Simulation summary

formula  system  functional  remark  result
Sb-substituted Si₃Ge (P-4m2, 0.521% of Si atoms replaced, dopant density 1.9×10²⁰ cm⁻³)  ordered alloy, periodic array of neutral dopants, site beside 2 Si and 2 Ge, at the undoped r2SCAN lattice, site symmetry mm2, no spin-orbit coupling  TASK on r2SCAN geometries  the same calculation in HSE06 missed its lab check; another form is close in energy, and other methods may prefer it  c-axis electron conductivity mass of the pristine host under equivalent rigid-band n-type doping 0.290 m0; free-carrier optical mass for light polarized perpendicular to c (rigid-band host, equal electron concentration) 0.611 m0
α-Ga₂O₃ (R-3c) doped with Ta on 6.25% of the Ga sites (2.6×10²¹ cm⁻³)  periodic array of neutral dopants, at the undoped r2SCAN lattice, no spin-orbit coupling  HSE06 on r2SCAN geometries  this method missed its lab check; dopant states pin the Fermi level, so the carrier count is an estimate  c-axis electron conductivity mass of the pristine host under equivalent rigid-band n-type doping 0.322 m0; free-carrier optical mass for light polarized perpendicular to c (rigid-band host, equal electron concentration) 0.310 m0
chlorine-doped 2H-MoSe₂ (P63/mmc) at a doping level of 6.7×10²⁰ atoms/cm³ (2.08% Se-site substitution)  bulk layered crystal, periodic array of neutral dopants, at the undoped r2SCAN+rVV10 lattice, site symmetry 3m, no spin-orbit coupling  r2SCAN on r2SCAN+rVV10 geometries  the same calculation in HSE06 missed its lab check; another form is close in energy, and other methods may prefer it  c-axis electron conductivity mass of the pristine host under equivalent rigid-band n-type doping 0.611 m0; free-carrier optical mass for light polarized perpendicular to c (rigid-band host, equal electron concentration) 0.715 m0
heavily thallium-doped Si₃Ge (P-4m2) with 12.5% germanium-site substitution (1.5×10²¹ cm⁻³)  ordered alloy, periodic array of neutral dopants, at the undoped r2SCAN lattice, no spin-orbit coupling  HSE06 on r2SCAN geometries  this method missed its lab check  optical mass for E ∥ c in the rigid-band model of the undoped crystal at matched hole density 0.374 m0; optical mass m*_opt normal to c (undoped host, rigid bands, same hole concentration) 0.375 m0
γ-InSe in space group R3m with P on 3.12% of its Se sites, N(P) = 5.3×10²⁰ cm⁻³  bulk layered crystal, periodic array of neutral dopants, site beside 3 In (in its layer's lower half, along z), at the undoped r2SCAN+rVV10 lattice, site symmetry 3m, no spin-orbit coupling  HSE06 on r2SCAN+rVV10 geometries  this method missed its lab check; another form is close in energy, and other methods may prefer it  optical mass for E ∥ c in the rigid-band model of the undoped crystal at matched hole density 0.240 m0; optical mass m*_opt normal to c (undoped host, rigid bands, same hole concentration) 1.33 m0
Tl-substituted Si₃Ge (P-4m2, 6.25% of Ge atoms replaced, dopant density 7.5×10²⁰ cm⁻³)  ordered alloy, periodic array of neutral dopants, at the undoped r2SCAN lattice, no spin-orbit coupling  r²SCAN  the same calculation in HSE06 missed its lab check  optical mass for E ∥ c in the rigid-band model of the undoped crystal at matched hole density 0.343 m0; optical mass m*_opt normal to c (undoped host, rigid bands, same hole concentration) 0.344 m0
GaAlAs2 (P-4m2) with Si on 12.5% of the Ga sites (1.4×10²¹ cm⁻³)  ordered alloy, periodic array of neutral dopants, at the undoped r2SCAN lattice, no spin-orbit coupling  TASK on r2SCAN geometries  the same calculation in HSE06 missed its lab check  c-axis electron conductivity mass of the pristine host under equivalent rigid-band n-type doping 0.422 m0; free-carrier optical mass for light polarized perpendicular to c (rigid-band host, equal electron concentration) 0.364 m0
antimony-doped 2H-MoTe₂ (P63/mmc) at a doping level of 5.4×10²⁰ atoms/cm³ (2.08% Te-site substitution)  bulk layered crystal, periodic array of neutral dopants, at the undoped r2SCAN+rVV10 lattice, no spin-orbit coupling  LAK on r2SCAN+rVV10 geometries  the same calculation in HSE06 missed its lab check  optical mass for E ∥ c in the rigid-band model of the undoped crystal at matched hole density 1.98 m0; optical mass m*_opt normal to c (undoped host, rigid bands, same hole concentration) 0.984 m0
Mo_Zn-doped Zn₂SnO₄ (P₄₁₂₂) at 12.5% site fraction, 3.1×10²¹ Mo/cm³  periodic array of neutral dopants, site beside 6 O, at the undoped r2SCAN lattice, no spin-orbit coupling  r²SCAN  the same calculation in HSE06 missed its lab check  c-axis electron conductivity mass of the pristine host under equivalent rigid-band n-type doping 0.580 m0; free-carrier optical mass for light polarized perpendicular to c (rigid-band host, equal electron concentration) 0.596 m0
wurtzite CdSe (P6₃mc) in which I replaces 6.25% of the Se atoms, a dopant density of 1.1×10²¹ cm⁻³  periodic array of neutral dopants, at the undoped r2SCAN+rVV10 lattice, no spin-orbit coupling  TASK on r2SCAN geometries  the same calculation in HSE06 missed its lab check  c-axis electron conductivity mass of the pristine host under equivalent rigid-band n-type doping 0.441 m0; free-carrier optical mass for light polarized perpendicular to c (rigid-band host, equal electron concentration) 0.492 m0
InGaZnO₄ (R3m) containing 3.1×10²¹ cm⁻³ of Ti_Zn defects (25% of Zn sites)  crystal with Ga and Zn in separate layers, periodic array of neutral dopants, at the undoped r2SCAN lattice, site symmetry m, no spin-orbit coupling  LAK on r2SCAN geometries  the same calculation in HSE06 missed its lab check; another form is close in energy, and other methods may prefer it  c-axis electron conductivity mass of the pristine host under equivalent rigid-band n-type doping 0.960 m0; free-carrier optical mass for light polarized perpendicular to c (rigid-band host, equal electron concentration) 0.555 m0
arsenic-doped 2H-MoTe₂ (P63/mmc) at a doping level of 2.6×10²⁰ atoms/cm³ (1% Te-site substitution)  bulk layered crystal, periodic array of neutral dopants, at the undoped r2SCAN+rVV10 lattice, no spin-orbit coupling  r2SCAN on r2SCAN+rVV10 geometries  the same calculation in HSE06 missed its lab check  optical mass for E ∥ c in the rigid-band model of the undoped crystal at matched hole density 1.85 m0; optical mass m*_opt normal to c (undoped host, rigid bands, same hole concentration) 1.14 m0
InGaZnO4 (R3m) with P on 11.1% of the Ga sites (1.4×10²¹ cm⁻³)  crystal with Ga and Zn in separate layers, periodic array of neutral dopants, at the undoped r2SCAN lattice, site symmetry m, no spin-orbit coupling  r²SCAN  the same calculation in HSE06 missed its lab check; another form is close in energy, and other methods may prefer it  c-axis electron conductivity mass of the pristine host under equivalent rigid-band n-type doping 1.01 m0; free-carrier optical mass for light polarized perpendicular to c (rigid-band host, equal electron concentration) 0.540 m0